optB88-vdW run on O (space group R-3m), pressurized to 1.5 GPa finished: theoretical band gap = 0.4 eV
r2SCAN run on ordered RuAs₁.₅P₀.₅ (space group Pm), -2.4% (001) biaxial strain finished: theoretical band gap = 0.4 eV
HSE06 run on cubic InN, pressurized to 10 GPa finished: theoretical band gap = 0.8 eV [lab value: InN (zincblende, F-43m) at ambient pressure: band gap = 0.61 eV (direct)]
HSE06 run on ordered Cd₀.₅Zn₀.₅Se₀.₈₇₅Te₀.₁₂₅ (space group Pmm2), +1.5% shear, axes [001] and [100] finished: theoretical band gap = 1.6 eV